Simulation summary

Crystal	Space group	Method	Result
ternary skutterudite Ge3Ir2Se3	R-3, #148	r2SCAN + SOC	magnitude of the valence-band spin splitting 0.00 meV; coefficient α of the SOC-induced valence-band spin splitting 0.00 eV Å; spin splitting of the conduction band 0.00 meV; conduction-band spin-splitting coefficient α 0.00 eV Å
C7H11NOS	P-1, #2	r2SCAN + SOC	magnitude of the valence-band spin splitting 0.00 meV; coefficient α of the SOC-induced valence-band spin splitting 0.00 eV Å; spin splitting of the conduction band 0.00 meV; conduction-band spin-splitting coefficient α 0.00 eV Å
gallium telluride (GaTe)	R3m, #160	r2SCAN + SOC	magnitude of the valence-band spin splitting 0.00 meV; coefficient α of the SOC-induced valence-band spin splitting 0.09 eV Å; spin splitting of the conduction band 23 meV; conduction-band spin-splitting coefficient α 0.73 eV Å
SrMgHgF6	P-31c, #163	r2SCAN + SOC	magnitude of the valence-band spin splitting 0.00 meV; coefficient α of the SOC-induced valence-band spin splitting 0.00 eV Å; spin splitting of the conduction band 0.00 meV; conduction-band spin-splitting coefficient α 0.00 eV Å
SrLaAgSe3	Pnma, #62	r2SCAN + SOC	magnitude of the valence-band spin splitting 0.00 meV; coefficient α of the SOC-induced valence-band spin splitting 0.00 eV Å; spin splitting of the conduction band 0.00 meV; conduction-band spin-splitting coefficient α 0.00 eV Å
Y2MgPtO6	P21/c, #14	r2SCAN + SOC	magnitude of the valence-band spin splitting 0.00 meV; coefficient α of the SOC-induced valence-band spin splitting 0.00 eV Å; spin splitting of the conduction band 0.00 meV; conduction-band spin-splitting coefficient α 0.00 eV Å
Mg5CdO6	C2/m, #12	r2SCAN + SOC	magnitude of the valence-band spin splitting 0.00 meV; coefficient α of the SOC-induced valence-band spin splitting 0.00 eV Å; spin splitting of the conduction band 0.00 meV; conduction-band spin-splitting coefficient α 0.00 eV Å
K2GaAs2	P21/c, #14	r2SCAN + SOC	magnitude of the valence-band spin splitting 0.00 meV; coefficient α of the SOC-induced valence-band spin splitting 0.00 eV Å; spin splitting of the conduction band 0.00 meV; conduction-band spin-splitting coefficient α 0.00 eV Å
CdP2O6	Pbca	r2SCAN + SOC	magnitude of the valence-band spin splitting 0.00 meV; coefficient α of the SOC-induced valence-band spin splitting 0.00 eV Å; spin splitting of the conduction band 0.00 meV; conduction-band spin-splitting coefficient α 0.00 eV Å
wurtzite lithium bromide	P63mc, #186	r2SCAN + SOC	magnitude of the valence-band spin splitting 0.00 meV; spin splitting of the conduction band 0.00 meV
C9H25NOPbSi2	P-1, #2	r2SCAN + SOC	magnitude of the valence-band spin splitting 0.00 meV; coefficient α of the SOC-induced valence-band spin splitting 0.00 eV Å; spin splitting of the conduction band 0.00 meV; conduction-band spin-splitting coefficient α 0.00 eV Å
Cd2PdCl8	C2/m, #12	r2SCAN + SOC	magnitude of the valence-band spin splitting 0.00 meV; coefficient α of the SOC-induced valence-band spin splitting 0.00 eV Å; spin splitting of the conduction band 0.00 meV; conduction-band spin-splitting coefficient α 0.00 eV Å
BaHf2O5	C2/m, #12	r2SCAN + SOC	magnitude of the valence-band spin splitting 0.00 meV; coefficient α of the SOC-induced valence-band spin splitting 0.00 eV Å; spin splitting of the conduction band 0.00 meV; conduction-band spin-splitting coefficient α 0.00 eV Å
Sr(PF6)F	P-1, #2	r2SCAN + SOC	magnitude of the valence-band spin splitting 0.00 meV; coefficient α of the SOC-induced valence-band spin splitting 0.00 eV Å; spin splitting of the conduction band 0.00 meV; conduction-band spin-splitting coefficient α 0.00 eV Å
Li2PbZnO4	P2/m, #10	r2SCAN + SOC	magnitude of the valence-band spin splitting 0.00 meV; coefficient α of the SOC-induced valence-band spin splitting 0.00 eV Å; spin splitting of the conduction band 0.00 meV; conduction-band spin-splitting coefficient α 0.00 eV Å
AgScS2	R-3m, #166	r2SCAN + SOC	magnitude of the valence-band spin splitting 0.00 meV; coefficient α of the SOC-induced valence-band spin splitting 0.00 eV Å; spin splitting of the conduction band 0.00 meV; conduction-band spin-splitting coefficient α 0.00 eV Å
Rb2CdH4	Pnma	r2SCAN + SOC	magnitude of the valence-band spin splitting 0.00 meV; coefficient α of the SOC-induced valence-band spin splitting 0.00 eV Å; spin splitting of the conduction band 0.00 meV; conduction-band spin-splitting coefficient α 0.00 eV Å
tungsten trioxide (WO3)	P-421m, #113	r2SCAN + SOC	magnitude of the valence-band spin splitting 0.00 meV; spin splitting of the conduction band 0.00 meV
calcium phosphide (Ca3P2)	C2/m, #12	r2SCAN + SOC	magnitude of the valence-band spin splitting 0.00 meV; coefficient α of the SOC-induced valence-band spin splitting 0.00 eV Å; spin splitting of the conduction band 0.00 meV; conduction-band spin-splitting coefficient α 0.00 eV Å
BaLu6Ge7O24	P21/m, #11	r2SCAN + SOC	magnitude of the valence-band spin splitting 0.00 meV; coefficient α of the SOC-induced valence-band spin splitting 0.00 eV Å; spin splitting of the conduction band 0.00 meV; conduction-band spin-splitting coefficient α 0.00 eV Å
SrAgP3O9	P-1, #2	r2SCAN + SOC	magnitude of the valence-band spin splitting 0.00 meV; coefficient α of the SOC-induced valence-band spin splitting 0.00 eV Å; spin splitting of the conduction band 0.00 meV; conduction-band spin-splitting coefficient α 0.00 eV Å
Tl3TaSe2S2	Fmm2, #42	r2SCAN + SOC	magnitude of the valence-band spin splitting 13 meV; coefficient α of the SOC-induced valence-band spin splitting 0.39 eV Å; spin splitting of the conduction band 45 meV; conduction-band spin-splitting coefficient α 0.46 eV Å
GePH	Cmc21, #36	r2SCAN + SOC	magnitude of the valence-band spin splitting 26 meV; spin splitting of the conduction band 0.00 meV; conduction-band spin-splitting coefficient α 0.10 eV Å
C14H28N12O10	P-1, #2	r2SCAN + SOC	magnitude of the valence-band spin splitting 0.00 meV; coefficient α of the SOC-induced valence-band spin splitting 0.00 eV Å; spin splitting of the conduction band 0.00 meV; conduction-band spin-splitting coefficient α 0.00 eV Å
C15H13ClO5	P-1, #2	r2SCAN + SOC	magnitude of the valence-band spin splitting 0.00 meV; coefficient α of the SOC-induced valence-band spin splitting 0.00 eV Å; spin splitting of the conduction band 0.00 meV; conduction-band spin-splitting coefficient α 0.00 eV Å
Cs2PbBr6	Fm-3m	r2SCAN + SOC	magnitude of the valence-band spin splitting 0.00 meV; coefficient α of the SOC-induced valence-band spin splitting 0.00 eV Å; spin splitting of the conduction band 0.00 meV; conduction-band spin-splitting coefficient α 0.00 eV Å
K4MgBr6	R-3c, #167	r2SCAN + SOC	magnitude of the valence-band spin splitting 0.00 meV; coefficient α of the SOC-induced valence-band spin splitting 0.00 eV Å; spin splitting of the conduction band 0.00 meV; conduction-band spin-splitting coefficient α 0.00 eV Å
CsYP2Se4S3	C2, #5	r2SCAN + SOC	magnitude of the valence-band spin splitting 61 meV; spin splitting of the conduction band 5 meV; conduction-band spin-splitting coefficient α 0.18 eV Å
KNaSi2O5	P21/c, #14	r2SCAN + SOC	magnitude of the valence-band spin splitting 0.00 meV; coefficient α of the SOC-induced valence-band spin splitting 0.00 eV Å; spin splitting of the conduction band 0.00 meV; conduction-band spin-splitting coefficient α 0.00 eV Å
Li2MgZrO4	I-4m2	r2SCAN + SOC	magnitude of the valence-band spin splitting 3 meV; spin splitting of the conduction band 0.00 meV
BaSn2P2	P42mc, #105	r2SCAN + SOC	magnitude of the valence-band spin splitting 110 meV; spin splitting of the conduction band 0.00 meV
Na2Zn3(SeO3)4	C2/c	r2SCAN + SOC	magnitude of the valence-band spin splitting 0.00 meV; coefficient α of the SOC-induced valence-band spin splitting 0.00 eV Å; spin splitting of the conduction band 0.00 meV; conduction-band spin-splitting coefficient α 0.00 eV Å